compound	symmetry	system	theory	remark	result
tetragonal TiTaNb2N4	P4mm, no. 99	(110) facet, 6.5 Å film	PET-OMat-S (machine-learned potential)	-	surface energy 1.02 J/m2
trigonal Hf3Zr2S6Se4	P3m1, no. 156	V_S (q = 0) (site 2 of 6), 45-atom cell, from the pure elements	DFT (LDA)	doubtful: it includes the strain energy of another functional's geometry	formation energy 3.76 eV